Formula, Space group, System, Method, Remark, Result
fluorine incorporated in place of oxygen in an amorphous InGaZnO4 network quenched at 3 kelvin per picosecond, -, "O site with Ga–O = 1.85 Å and Zn–O = 2.03, 2.07, 2.09 Å before defect formation", HISS, a learned potential made the glass; not checked against measurements; one site in one model, transition level below conduction band (+1/-1) -0.47 eV
alpha-quartz silica, "P3221, trigonal", "substitutional carbon on the silicon site neighboring substitutional carbon on the silicon site, charge +1, spin 1/2, about C1 symmetry, nucleus: C with 3 O at 1.20 to 1.34 Å, part of the defect, 2.62 Å from the atom with the most spin", PBEsol on HSE06 geometries, -, isotropic ¹³C hyperfine coupling a -0.92 MHz; axial ¹³C hyperfine coupling b (A∥ = a + 2b) 0.74 MHz; net spin on the atom (in its Voronoi cell) -0.001 electrons